HSE06 on r2SCAN geometries predicts that a Zn atom (bonded to 4 O; 3.32 Å from the defect) at an O vacancy holding one H (charge -1; as H on metal; the missing O was bonded to 1 Ga and 2 Zn; nearest metals Ga at 1.6 Å, Zn at 1.7 Å, Zn at 2.3 Å, Zn at 3.1 Å and Zn at 3.2 Å) in amorphous In-Ga-Zn-O (In:Ga:Zn = 1:1:4) (remark: such values missed their lab check; a learned potential made the glass; metals trap two of the electrons, and in HSE06 such forms are almost never as stable as charge +1; the sign means little, as η is near 1) has a ⁶⁷Zn quadrupolar coupling constant C_Q of 11.8 MHz. LAK on r2SCAN geometries gives a Zn atom (bonded to 4 O; 3.94 Å from the defect) at an O vacancy (charge +2; the missing O was bonded to 3 In and 1 Zn; nearest metals In at 2.2 Å, In at 2.4 Å, Zn at 2.7 Å, In at 2.7 Å and Zn at 2.9 Å) in amorphous In-Ga-Zn oxide (In:Ga:Zn = 3:1:1) (remark: such values missed their lab check; a learned potential made the glass) a ⁶⁷Zn quadrupolar coupling constant C_Q of 14.9 MHz. DFT (r2SCAN) gives a Zn atom (bonded to 4 O; 3.84 Å from the defect) at an O vacancy with one H 2.2 Å away (charge -1; as H on metal; the missing O was bonded to 1 Ga and 3 Zn; the metals nearest to the vacant site are Zn at 1.5 Å, Zn at 1.9 Å, Zn at 2.1 Å, Ga at 2.3 Å and Ga at 3.4 Å) in amorphous GaZnO_x (Ga/Zn = 1/1) (remark: such values missed their lab check; a learned potential made the glass; the structure isn't a minimum in HSE06; metals trap two of the electrons) a ⁶⁷Zn quadrupolar coupling constant C_Q of 20.2 MHz and a ηQ of 0.48. HSE06 on r2SCAN geometries gives a Zn atom (bonded to 4 O at 1.94 to 2.21 Å) in amorphous InZnO_x (In/Zn = 1/5) (defect-free, melt-quenched sample 4) (remark: such values missed their lab check; a learned potential made the glass; the sign means little, as η is near 1) a ⁶⁷Zn quadrupolar coupling constant C_Q of 14.2 MHz. DFT (r2SCAN) gives a Zn atom (bonded to 4 O and 1 H; to 5 O without the defect; 2.13 Å from the defect) at an O vacancy holding two H (charge 0; as two H on metals; the missing O was bonded to 1 In and 3 Zn; nearest metals In at 2.0 Å, Zn at 2.1 Å, Zn at 2.1 Å, Zn at 2.3 Å and In at 3.3 Å) in amorphous InZnO_x (In/Zn = 1/3) (remark: such values missed their lab check; a learned potential made the glass) a ⁶⁷Zn quadrupolar coupling constant C_Q of -19.1 MHz and a ηQ of 0.61. HSE06 on r2SCAN geometries gives a Zn atom (bonded to 4 O; 3.68 Å from the defect) at an O vacancy with one H 3.6 Å away (charge -1; as H on metal; the missing O was bonded to 4 Zn; the metals nearest to the vacant site are Zn at 1.6 Å, In at 1.6 Å, Zn at 1.9 Å, Zn at 3.3 Å and Zn at 3.5 Å) in amorphous In-Ga-Zn oxide (In:Ga:Zn = 1:3:6) (remark: such values missed their lab check; a learned potential made the glass; metals trap two of the electrons, and in HSE06 such forms are almost never as stable as charge +1) a ⁶⁷Zn quadrupolar coupling constant C_Q of 12.5 MHz. HSE06 on r2SCAN geometries predicts that a Zn atom (bonded to 4 O; 2.88 Å from the defect) at interstitial H (charge +1; as a hydroxyl; nearest metals Ga at 2.4 Å, In at 2.6 Å, Zn at 2.9 Å, In at 3.1 Å and In at 3.2 Å) in amorphous In-Ga-Zn oxide (In:Ga:Zn = 5:1:6) (remark: such values missed their lab check; a learned potential made the glass) has a ⁶⁷Zn quadrupolar coupling constant C_Q of -14.2 MHz. DFT (r2SCAN) predicts that a Zn atom (neighbours O at 1.94 and 2.01 Å; H at 1.61 Å; nearest metal Ga at 2.76 Å; 1.61 Å from the defect) at an O vacancy with one H 2.2 Å away (charge -1; as H on metal; the missing O was bonded to 1 Ga and 2 Zn; the metals nearest to the vacant site are Zn at 1.6 Å, Ga at 1.7 Å, Zn at 1.7 Å, Zn at 2.7 Å and Zn at 3.3 Å) in amorphous InGaZnO4 (remark: such values missed their lab check; a learned potential made the glass; it may ionize in a larger cell; metals trap two of the electrons, and in HSE06 such forms are almost never as stable as charge +1) has a ⁶⁷Zn quadrupolar coupling constant C_Q of 23.2 MHz and a ηQ of 0.79. DFT (r2SCAN) predicts that a Zn atom (bonded to 4 O; 3.17 Å from the defect) at an O vacancy (charge +2; the missing O was bonded to 1 Ga and 3 Zn; nearest metals Ga at 2.1 Å, Zn at 2.3 Å, Zn at 2.4 Å, Zn at 2.5 Å and Zn at 3.2 Å) in amorphous GaZnO_x (Ga/Zn = 1/2) (remark: such values missed their lab check; a learned potential made the glass) has a ⁶⁷Zn quadrupolar coupling constant C_Q of -16.7 MHz and a ηQ of 0.45. HSE06 on r2SCAN geometries gives a Zn atom (bonded to 4 O at 1.99 to 2.04 Å) in amorphous InZnO_x (In/Zn = 1/2) (defect-free, melt-quenched sample 3) (remark: such values missed their lab check; a learned potential made the glass) a ⁶⁷Zn quadrupolar coupling constant C_Q of -19.1 MHz. DFT (r2SCAN) gives a Zn atom (bonded to 4 O and 1 H; to 4 O without the defect; 1.86 Å from the defect) at interstitial H (charge -1; as H on metal; nearest metals Ga at 1.7 Å, Zn at 1.9 Å, Zn at 2.6 Å, Ga at 3.1 Å and Ga at 3.3 Å) in amorphous In-Ga-Zn oxide (In:Ga:Zn = 1:4:1) (remark: such values missed their lab check; a learned potential made the glass; usually not the lowest form at this charge) a ⁶⁷Zn quadrupolar coupling constant C_Q of -20.8 MHz and a ηQ of 0.50. DFT (r2SCAN) gives a Zn atom (bonded to 4 O and 1 H; to 4 O without the defect; 2.02 Å from the defect) at interstitial H (charge -1; as H on metal; nearest metals Zn at 1.5 Å, Zn at 2.0 Å, Zn at 2.7 Å, Zn at 2.8 Å and Zn at 3.0 Å) in amorphous GaZnO_x (Ga/Zn = 1/5) (remark: such values missed their lab check; a learned potential made the glass; usually not the lowest form at this charge; the sign means little, as η is near 1) a ⁶⁷Zn quadrupolar coupling constant C_Q of 9.1 MHz and a ηQ of 0.94.